Computed values

At the PBEsol on HSE06 geometries level, Mo on Ti's site in rutile TiO2 (P42/mnm) (charge -1, spin 3/2, about D2h symmetry, nucleus: Ti with 6 O at 1.92 to 2.00 Å, 3.56 Å from the atom with the most spin, mean of 4 alike) (remark: hardly checked against measurements for such a metal; the orbital term is left out, and may be large) shows an axial component of the ⁴⁷Ti hyperfine tensor, (A∥ − a_iso)/2 of -0.34 MHz.
At the HSE06 level, the (F(O)–Ti(Hf)) defect complex in polar orthorhombic hafnia (Pca2_1) (charge +2, spin 1/2, on the O site with 3 Hf at a mean 2.10 Å, about C1 symmetry, nucleus: Ti with 6 O at 1.88 to 2.10 Å and 1 F at 2.47 Å, part of the defect, 2.1 Å from the atom with the most spin) (remark: transition-metal guests' couplings missed their lab check; the electron may be partly the host's own; the orbital term is left out, and may be large) shows an axial component of the ⁴⁷Ti hyperfine tensor, (A∥ − a_iso)/2 of 0.24 MHz.